formula	space group	system	theory	remark	result
PbCuSe2	P4/mmm	-	r²SCAN	-	density of states within about 0.2 eV of the Fermi energy 0.580 states/eV per atom; mean magnitude of the group velocity on the Fermi surface 5.227 10⁵ m/s
trigonal Sn₂GeGa₅	P3m1, no. 156	on the lattice of Sn2GeSi5	GGA-PBEsol	-	density of states within about 0.2 eV of the Fermi energy 0.491 states/eV per atom
δ-TaN	Fm-3m	-	GGA-PBE	doubtful	density of states within about 0.2 eV of the Fermi energy 0.382 states/eV per atom
hexagonal Ag₃Ni₂Sr	P6/mmm, no. 191	-1% biaxial strain in the (0001) plane	r²SCAN	doubtful	density of states within about 0.2 eV of the Fermi energy 0.484 states/eV per atom
rhombohedral Ga₂PtIrSc₄	R-3m, no. 166	-0.8% biaxial strain in the (0001) plane	AM05	-	density of states within about 0.2 eV of the Fermi energy 0.492 states/eV per atom
4H-metallic silver	-	started as P63/mmc	GGA-PBE	-	density of states within about 0.2 eV of the Fermi energy 0.280 states/eV per atom; E − E(R-3m) -1.21 meV atom⁻¹
hexagonal ScLa₃Ge₃	P-6m2, no. 187	-	DFT-LDA	doubtful	density of states within about 0.2 eV of the Fermi energy 0.401 states/eV per atom
cubic AuPdMn₂	Fm-3m, no. 225	-	DFT-LDA	not the ground state	density of states within about 0.2 eV of the Fermi energy 0.697 states/eV per atom; mean magnitude of the group velocity on the Fermi surface 5.261 10⁵ m/s; spin polarization P close to the Fermi level -54.05 %; largest single-site spin moment (m_max) 3.604 μB; second-order elastic constant C11 161.7 GPa; second-order elastic constant C12 162.8 GPa
trigonal ReTaSe₃Te	P3m1, no. 156	-	GGA-PBEsol	-	density of states within about 0.2 eV of the Fermi energy 0.839 states/eV per atom
tetragonal CuScRbN₂	P-4m2, no. 115	-	PBE+D2	-	density of states within about 0.2 eV of the Fermi energy 0.698 states/eV per atom
orthorhombic NbZrSiGe	Pmm2, no. 25	-	GGA-PBEsol	-	density of states within about 0.2 eV of the Fermi energy 0.495 states/eV per atom
tetragonal SnInTe₂	P4/mmm, no. 123	-	GGA-PBEsol	-	density of states within about 0.2 eV of the Fermi energy 0.426 states/eV per atom; mean magnitude of the group velocity on the Fermi surface 6.005 10⁵ m/s
trigonal TiZrHfN₃	P3m1, no. 156	+2.25% biaxial strain in the (0001) plane	r²SCAN+rVV10	-	density of states within about 0.2 eV of the Fermi energy 0.343 states/eV per atom
monoclinic Ni₂Ti₂TaSi₃	Pm, no. 6	-	LAK	-	density of states within about 0.2 eV of the Fermi energy 0.735 states/eV per atom
BiGaN2	P4/mmm	-	GGA-PBEsol	-	density of states within about 0.2 eV of the Fermi energy 0.267 states/eV per atom; mean magnitude of the group velocity on the Fermi surface 7.660 10⁵ m/s
RuCoPtNi	Pmmm	on the lattice of FeCoPtNi	WC	-	density of states within about 0.2 eV of the Fermi energy 1.551 states/eV per atom; spin polarization P close to the Fermi level -12.45 %; largest single-site spin moment (m_max) 1.143 μB
cubic BePt₂Ge	Fm-3m, no. 225	-	optB88-vdW	-	density of states within about 0.2 eV of the Fermi energy 0.540 states/eV per atom; mean magnitude of the group velocity on the Fermi surface 5.881 10⁵ m/s
rhombohedral GeHfCSn	R3m, no. 160	at 1 GPa	GGA-PBEsol	-	density of states within about 0.2 eV of the Fermi energy 0.397 states/eV per atom; mean magnitude of the group velocity on the Fermi surface 7.196 10⁵ m/s
trigonal Sn₂ZnNi	P-3m1, no. 164	-	GGA-PBE	-	density of states within about 0.2 eV of the Fermi energy 0.385 states/eV per atom; mean magnitude of the group velocity on the Fermi surface 8.881 10⁵ m/s
Ti	Fm-3m	-	AM05	-	density of states within about 0.2 eV of the Fermi energy 1.639 states/eV per atom; mean magnitude of the group velocity on the Fermi surface 3.553 10⁵ m/s
tetragonal Ni₃PtCo₂Fe₂	P4mm, no. 99	-2% uniaxial strain along [001]	GGA-PBE	-	density of states within about 0.2 eV of the Fermi energy 0.704 states/eV per atom; spin polarization P close to the Fermi level -51.82 %; largest single-site spin moment (m_max) 2.911 μB; strain-induced change in total energy 2.315 meV atom⁻¹; uniaxial tensile stress (negative in compression) -2.986 GPa
NbSTe	-	isolated sheet	WC	-	density of states within about 0.2 eV of the Fermi energy 1.144 states/eV per atom
B2 RuTi	-	-	r²SCAN	-	density of states within about 0.2 eV of the Fermi energy 0.226 states/eV per atom; mean magnitude of the group velocity on the Fermi surface 7.352 10⁵ m/s
cubic antiperovskite MgCNi₃	-	at 6 GPa	LDA (VWN)	-	density of states within about 0.2 eV of the Fermi energy 0.853 states/eV per atom
orthorhombic Sn₂Pd₃Ni₃	Pmm2, no. 25	on the lattice of Ni3Cu3Sn2	GGA-PBE	-	density of states within about 0.2 eV of the Fermi energy 0.533 states/eV per atom
cubic SnAu₂Ag	F-43m, no. 216	-	GGA-PBE	doubtful	density of states within about 0.2 eV of the Fermi energy 0.263 states/eV per atom
orthorhombic CuPbSrO₃	Imm2, no. 44	at 10 GPa	GGA-PBEsol	-	density of states within about 0.2 eV of the Fermi energy 0.130 states/eV per atom
TiWRuAg	P4mm	on the lattice of TiWRuCu	GGA-PBE	-	density of states within about 0.2 eV of the Fermi energy 0.597 states/eV per atom; mean magnitude of the group velocity on the Fermi surface 3.220 10⁵ m/s; Drude ħω_p (rms average over x, y and z) 3.619 eV; intraband plasma energy for polarisation parallel to the basal plane 4.041 eV; ħω_p,c 2.574 eV; direction-averaged ρλ 14.90 10⁻¹⁶ Ω m²
Hf2Si2PI	P4mm	-	AM05	doubtful	density of states within about 0.2 eV of the Fermi energy 0.184 states/eV per atom
cubic MnNiLa₂S₆	Fm-3m, no. 225	at 5 GPa	GGA-PBE	-	density of states within about 0.2 eV of the Fermi energy 0.316 states/eV per atom; spin polarization P close to the Fermi level -14.22 %; largest single-site spin moment (m_max) 3.089 μB
monoclinic Bi₄Cd₄CaSr	P2/m, no. 10	+3% biaxial strain in the (001) plane, other dimensions held	GGA-PBEsol	doubtful: the average over energy may be far from the value at the Fermi level itself, and can even change the other way	density of states within about 0.2 eV of the Fermi energy 0.049 states/eV per atom
trigonal GaBAsSb	P3m1, no. 156	-	DFT-LDA	-	density of states within about 0.2 eV of the Fermi energy 0.401 states/eV per atom; mean magnitude of the group velocity on the Fermi surface 8.431 10⁵ m/s